Calculated properties

When the (11-20) surface of TiTaCN (space group R3m) (4.6 Å film) is calculated with r2SCAN, the calculated band gap is 0.00 eV.

When a Bi(Ge) center in α-GeTe (space group R3m, No. 160) (1 in 27) is calculated with HSE06, the calculated gap between filled and empty levels is 0.000 eV.

When a V(Ga)⁰ center (9-fold site) in tetragonal Mg4LaGa3 (space group P4/mmm, No. 123) (32-atom cell) is calculated with PBEsol, the density of states within about 0.4 eV of the Fermi level is 0.413 states/eV per atom.

We ran BLYP on monoclinic ordered Cd0.5Zn0.5Te (space group C2, No. 5) and found that its calculated widest gap near the Fermi level is 0.791 eV and its calculated gap between filled and empty levels is 0.791 eV.

We ran WC on an O(N) center (site 3 of 4) in triclinic In3N2P (space group P1, No. 1) (1 in 8) (remark: doubtful: it includes the strain energy of another functional's geometry) and found that its substitution energy is -2.07 eV.

When the (100) face of orthorhombic Ag3AsSe4 (space group Pmn21, No. 31) (8.0 Å film) is calculated with HSE06, the ionization potential is 5.38 eV.

We ran r2SCAN on the (110) surface of Hf3MoRu2 (space group P4/mmm) (6.8 Å film) and found that its mean distance to the nearest neighbour is 2.750 Å, its distance between the film's outermost nuclei is 4.763 Å and its shortest distance between two atoms is 2.671 Å.

We ran r2SCAN on monoclinic Rb6In5GeAs6 (space group C2/m, No. 12) (close pair) and found that its shortest distance between the two Ge atoms is 3.435 Å.

When D019 WIr3 is calculated with MS1, the density of states within about 0.4 eV of the Fermi level is 0.531 states/eV per atom.

We ran vdW-DF2 on orthorhombic Ba2MgBi2 (space group Ibam, No. 72) (remark: doubtful) and found that its hole mass (harmonic mean over directions) is 0.330 m_e.

When orthorhombic CdHg3STe3 (space group Amm2, No. 38) is calculated with MACE-MPA-0 (machine-learned potential), the bulk modulus is 36 GPa.

When a (110) film of CaYS2 (about 11 Å thick ({100} on the underlying cubic axes), with Cd for the outermost Ca) is calculated with PBEsol (remark: doubtful), the work function is 3.07 eV.

We ran r2SCAN on tetragonal WFePd6 (space group P4/mmm, No. 123) and found that its density of states within about 0.4 eV of the Fermi level is 0.712 states/eV per atom, its spin polarisation near the Fermi level is -36.94 % and its largest spin moment on one atom is 3.547 μB.

When Ag substituting for Pt in CrPtPd6 (space group P4/mmm) (1 in 4) is calculated with SevenNet-0 (machine-learned potential), the substitution energy is -0.12 eV.

When rhombohedral BaIrNiCu (space group R3m, No. 160) is calculated with MACE-MPA-0 (machine-learned potential), the elastic constant C44 is 11.87 GPa and the Poisson's ratio (Hill average) is 0.324.

When monoclinic NbPt2Se2STe3 (space group Cm, No. 8) is calculated with r2SCAN+rVV10, the density is 7.884 g/cm³, the mean distance to the nearest neighbour is 2.544 Å, the lattice constant a is 18.96 Å, the lattice constant b is 3.731 Å, the lattice constant c is 6.289 Å and the β of the conventional cell is 90.91 °.